Simulation summary

Formula; Case; Functional; Remark; Energy of solution of silicon from α-cristobalite, releasing monoclinic ZrO2 [eV per Si]
isolated slab with 6 metal-atom layers built from bulk P21/c ZrO2 in the (111) orientation; bare, 1 Si substituting Zr per 49 Å² of cell area, dopants in the subsurface cation layer; one-shot HSE06 on r2SCAN+rVV10 orbitals and geometries; not checked against measurements; 1.592